DFT results

Crystal, Symmetry, System, Method, Remark, Result
cobalt disilicide (CoSi2), "Fm-3m, No. 225", Pd_Si center, r²SCAN + defect scattering theory, not checked against measurements, Δρ0/c in the dilute limit 26.3 μΩ cm per at.%
hexagonal La2O3, P-3m1, Ti on La's site, HSE06, less sure for a partly filled d or f shell; r2SCAN misplaces the host's 4f levels; a charge may not be stable; the host's gap may be too narrow; this method missed its lab check, ε(0/1−) − Ev 4.77 eV; Ec − ε(0/1−) 0.51 eV; ε(1−/2−) − Ev 4.85 eV; Ec − ε(1−/2−) 0.43 eV; ε(2−/4−) − Ev 5.17 eV; Ec − ε(2−/4−) 0.11 eV